First-principles data

compound; space group; functional; remark; B/G; P-wave velocity VP [km s⁻¹]; speed of sound (transverse waves) [km s⁻¹]; mean sound velocity vm [km s⁻¹]; Debye temperature [K]; minimum lattice thermal conductivity [W/mK]
SrCo(PO4)2; #12; r2SCAN+U; -; 1.47; 6.45; 3.86; 4.27; 557; 1.5
Mn4Ta2O9; #9; r2SCAN+U; -; 2.52; 6.01; 3.06; 3.43; 450; 1.3
LaNiAgAl5; #44; r2SCAN; metallic, and in good metals electrons carry most of the heat; 1.65; 5.87; 3.40; 3.77; 427; 1.0
BaSnP2Se8; #147; r2SCAN+rVV10; -; 1.50; 3.59; 2.14; 2.36; 237; 0.49